SiHCl3(ads) → SiCl3(ads) + H(ads) on Ni-terminated δ-Ni2Si(100) (axes b < a < c), Si-precovered at 13.4 nm⁻² (1.05 nm² cell) was studied in r²SCAN+rVV10//rev-vdW-DF2 (remark: not checked against measurements; the surface itself rearranges), where its reaction energy (each species adsorbed separately) equals -1.80 eV.
a 3-layer stack of BN in Ab Ca Ab stacking (sites lettered from the bottom, anions in capitals) was studied in rev-vdW-DF2 (remark: not checked against measurements; this method probably binds layers somewhat too strongly), where its interlayer binding energy (per interface) equals 20.84 meV/Å².
Within binary-encounter-Bethe (BEB) theory on G0W0 levels//ωB97X-D3(BJ), gaseous LaEt2(OH) (name: diethyl(hydroxo)lanthanum) (remark: not checked against measurements) is found to have a peak total electron-impact ionization cross section of 21.8 Å² and an electron energy at the peak of the ionization cross section of 70 eV.
The reaction Ge-H* + TiCl4 → Ge-Cl* + TiHCl3 (ligand's swap with surface hydrogen) on Ge(100)-(2×1), with one H on each dimer atom (1.28 nm² cell) was studied in transition-state theory on rev-vdW-DF2//r²SCAN+rVV10 (remark: not checked against measurements; the products lie above the transition state), where its log10 of the rate of crossing the barrier in s⁻¹ (from the gas at 1 Torr, per free site, 100 °C) equals -8.3, its log10 of the rate of crossing the barrier in s⁻¹ (from the gas at 1 Torr, per free site, 200 °C) equals -6.3, its log10 of the rate of crossing the barrier in s⁻¹ (from the gas at 1 Torr, per free site, 300 °C) equals -5.0, its log10 of the rate of crossing the barrier in s⁻¹ (from the gas at 1 Torr, per free site, 400 °C) equals -4.0, its log10 of the rate constant of crossing the barrier in s⁻¹ (from the adsorbed state, 100 °C) equals -1.2 and its log10 of the rate constant of crossing the barrier in s⁻¹ (from the adsorbed state, 200 °C) equals 1.6.
The reaction Ta-O-H* + LaCp3 → Ta-O-La(C5H5)2* + CpH (next cycle's ligand exchange; following O-H* + TaCl5 → O-TaCl4* + HCl and then O-TaCl4* + H2O → O-TaCl3(OH)* + HCl and then O-TaCl3(OH)* + H2O → O-TaCl2(OH)2* + HCl and then O-TaCl2(OH)2* + H2O → O-TaCl(OH)3* + HCl and then O-TaCl(OH)3* + H2O → O-Ta(OH)4* + HCl; the grafted Ta is bonded to one O and one OH of the surface) on α-cristobalite SiO2(101) with a single-silanol density of 4.9 nm⁻² (1.63 nm² cell) was studied in RPBE//r²SCAN+rVV10 (remark: r2SCAN+rVV10 missed its lab check on barriers), where its activation barrier (from the adsorbed state) equals 0.48 eV, its transition-state energy (relative to the separated reactants) equals 0.54 eV, its reverse barrier (from the adsorbed products) equals 0.58 eV and its overall barrier (largest rise from any state to a later one, desorption included) equals 0.54 eV.
The reaction Ge-O + HCl → Ge-Cl + H-O of one molecule with one Ge-O bond in amorphous GeO2 (at one 1.74 Å bond picked for a low product, with the attacked Ge bonded to 4 O, and the leaving O to 2 Ge at an angle of 136° to the bond) was studied in transition-state theory on r²SCAN+rVV10 (remark: not checked against measurements; a learned potential made the glass; the attacked bond doesn't fully break; no tunnelling or back reaction), where its log10 of the prefactor in s⁻¹ (including the zero-point term, 25 °C) equals 12.9, its log10 of the rate constant in s⁻¹ (once the molecule is beside the bond, 400 °C) equals 7.2, its log10 of the rate per bond in s⁻¹ (in equilibrium with the gas at 1 bar, 400 °C) equals 4.1, its log10 of the prefactor in s⁻¹ (including the zero-point term, 400 °C) equals 12.3, its log10 of the rate constant in s⁻¹ (once the molecule is beside the bond, 900 °C) equals 9.1 and its log10 of the rate per bond in s⁻¹ (in equilibrium with the gas at 1 bar, 900 °C) equals 4.9.
the reaction TiCp2* → Ti(cyclo[CCHCHCHCH])(Cp)* + H* on Si/Ti-terminated Ti5Si3(0001) was studied in harmonic transition-state theory on optB88-vdW//rev-vdW-DF2 (remark: the same calculation in rev-vdW-DF2 missed its lab check on barriers; the program warned about an electronic state), where its log10 of the forward rate constant in s⁻¹ (200 °C) equals 4.6, its log10 of the forward rate constant in s⁻¹ (300 °C) equals 6.0 and its log10 of the forward rate constant in s⁻¹ (400 °C) equals 7.0.
gaseous InMe2(OiPr) (name: isopropoxodimethylindium) was studied in G0W0@ωB97X-D3(BJ)//ωB97X-D3(BJ) (remark: not checked against measurements), where its binding energy of occupied level 8 (counted from the highest, with levels of like energy grouped) equals 14.5 eV, its binding energy of occupied level 9 (counted from the highest, with levels of like energy grouped) equals 14.9 eV, its binding energy of occupied level 10 (counted from the highest, with levels of like energy grouped) equals 15.8 eV, its binding energy of occupied level 11 (counted from the highest, with levels of like energy grouped) equals 18.6 eV, its binding energy of occupied level 12 (counted from the highest, with levels of like energy grouped) equals 21.8 eV and its binding energy of occupied level 13 (counted from the highest, with levels of like energy grouped) equals 22.1 eV.
Within PBE0-D3(BJ)//ωB97X-D3(BJ), the reaction of Ti(CH3)Cl3 with SiHCl3 to form Ti(SiCl3)(CH3)Cl2 and HCl in the gas phase (remark: not checked against measurements) is found to have a reaction enthalpy at 298 K of 168.1 kJ/mol.
the gas-phase protolysis of the Ta–Cp bond in TaCp(CO)4 by HCl, giving TaCl(CO)4 + CpH was studied in ωB97M-V//ωB97X-D3(BJ) (remark: this method missed its lab check on activation energies), where its activation enthalpy at 298 K (from separated reactants, singlet path) equals 153.5 kJ/mol.
carbon substituting for silicon with added hydrogen close to the interface of SiO2 with the (0001) and (000-1) faces of 4H-SiC (1.4 Å into the 4H-SiC from interface 2, the C face, (000-1), of 4H-SiC against SiO2) was studied in DFT-r2SCAN (remark: one site in one model; shallow levels aren't counted), where its stable charge with the Fermi level at the VBM of 4H-SiC equals 1 e and its stable charge with the Fermi level at the CBM of 4H-SiC equals -1 e.
Within ωB97M-V//ωB97X-D3(BJ), gaseous ScPhCl2 (name: dichloro(phenyl)scandium) is found to have a C 2p share of the orbital emptied by vertical ionization of 96 % and a root-mean-square radius of the orbital emptied by vertical ionization of 1.9 Å.
Ni diffusion along the Σ5 (310)[001] symmetric tilt grain boundary in fcc Rh was studied in DFT-r2SCAN (remark: this method missed its lab check), where its migration barrier of the Ni interstitial or interstitialcy (along [001]) equals 1.06 eV.
A Cl atom (bonded to 3 Pt of the surface; one of 2 alike) of the adsorbed product of the step TiCl3* → TiCl2* + Cl* (earlier: TiCl4 dissociates at its bond to Cl) on clean Pt(111) (coverage 0.94 per nm²) was studied in PBEsol ΔSCF on r²SCAN+rVV10 geometries (remark: not checked against measurements; the program warned about the relaxation's electronic state; the product may have lower forms), where its core-level Cl 2p3/2 binding-energy shift (relative to Cl bonded to Ti in gaseous TiCl4, after adding the adsorbate-free surface's work function) equals -1.73 eV.
An O atom (neighbours Zn at 1.94 Å (which has 3 O), Ga at 1.95 Å (4 O), Zn at 2.02 Å (4 O), Zn at 2.14 Å (5 O); 3.47 Å from the defect) at an O vacancy (charge +2; the missing O was bonded to 1 Ga and 3 Zn; nearest metals Zn at 2.3 Å, Zn at 2.4 Å, Zn at 2.7 Å, Ga at 3.0 Å and Ga at 3.5 Å) in amorphous Ga-Zn oxide (Ga:Zn = 1:2) (1 eV broadening, energy scale calibrated to ZnO's measured peak) was studied in r²SCAN with half a core hole (remark: not checked against measurements; a learned potential made the glass), where its peak cross-section of the O K-edge absorption (1st of 4 peaks) equals 0.93 Mb, its peak cross-section of the O K-edge absorption (2nd of 4 peaks) equals 1.25 Mb, its peak cross-section of the O K-edge absorption (3rd of 4 peaks) equals 1.17 Mb and its peak cross-section of the O K-edge absorption (4th of 4 peaks) equals 0.54 Mb.
Within DFT-PBEsol, platinum interfacial diffusion at the coincidence-lattice interface of Rh(111) against O-terminated SiO2 α-quartz (0001) (matched at 13:4 surface cells, rotated by 13.9°, SiO2 strained by -1.5% and -1.5%) (remark: the same calculation in r2SCAN missed its lab check; an idealized interface) is found to have an activation energy including any defect formation (along [-101]) of 2.66 eV, an activation energy including any defect formation (along [1-21]) of 2.66 eV, an activation energy in the easiest direction minus the bulk's of -1.32 eV and an activation energy in the easiest direction minus the bulk's, plus the segregation energy of -1.45 eV.